Simulation summary

According to HSE06 (partly with r2SCAN force constants) + T-matrix and Boltzmann transport, Fe replacing Si (Fe_{Si}) in 4H-silicon carbide (4H phase, 1×10²⁰ cm⁻³ neutral defects on Si h sites) (remark: the same calculation in r2SCAN missed its lab check; from a small supercell, whose images affect the defect strongly) has an average inverse relaxation time for phonon-defect scattering at 2 THz of 0.12 ns⁻¹, an average inverse relaxation time for phonon-defect scattering at 3 THz of 0.69 ns⁻¹, an average inverse relaxation time for phonon-defect scattering at 4 THz of 2.9 ns⁻¹, an average inverse relaxation time for phonon-defect scattering at 6 THz of 55 ns⁻¹, an average inverse relaxation time for phonon-defect scattering at 8 THz of 130 ns⁻¹ and an average inverse relaxation time for phonon-defect scattering at 12 THz of 64 ns⁻¹.